Calculated properties

Q: What does DFT (r2SCAN) give for tetragonal Na₂EuSiO₄ (space group I4̄2m, No. 121)?
A: The formation energy is -2.63 eV atom⁻¹.

Q: What does DFT (r2SCAN) give for monoclinic Y₆Cu₂N (space group P2₁/c, No. 14)?
A: The formation energy is -0.52 eV atom⁻¹.

Task: estimate the DFT (r2SCAN) result for LiCuNpSe3 (space group Cmcm).
Answer: formation energy -1.25 eV atom⁻¹

Task: estimate the r2SCAN+rVV10 result for monoclinic NiRhSe₄ (space group P2/m, No. 10).
Answer: formation energy -0.41 eV atom⁻¹